DFT (r2SCAN) run on CuCrHfS4 (Imma), calculated at 600 K finished: lattice thermal conductivity = 3.2 W/(m K), lattice thermal conductivity κ_l in the absence of isotopic disorder = 3.2 W/(m K), polycrystalline lattice thermal conductivity (100 nm grain size) = 2.0 W/(m K), thermal diffusivity due to phonons = 1.5 mm²/s, heat capacity at constant volume (C_v) = 2.16 MJ/(m³ K), anharmonic phonon line width in % of frequency (heat-capacity-weighted average) = 4.1
DFT (r2SCAN) run on Ba2VS3F2 (Pnma), calculated at 600 K finished: phononic part of the thermal conductivity for heat flow along the crystallographic a axis = 1.5 W/(m K), lattice thermal conductivity along the b axis = 1.2 W/(m K), lattice thermal conductivity along the c axis = 0.98 W/(m K)
DFT (r2SCAN) run on CaIr(BO3)2 (R-3), calculated at 600 K finished: phononic part of the thermal conductivity for heat flow along the crystallographic a axis = 7.1 W/(m K), lattice thermal conductivity along the b axis = 7.1 W/(m K), lattice thermal conductivity along the c axis = 3.0 W/(m K)
DFT (r2SCAN) run on NaTbGeO4 (Pnma), at 300 K finished: phononic part of the thermal conductivity for heat flow along the crystallographic a axis = 3.4 W/(m K), lattice thermal conductivity along the b axis = 5.3 W/(m K), lattice thermal conductivity along the c axis = 3.9 W/(m K)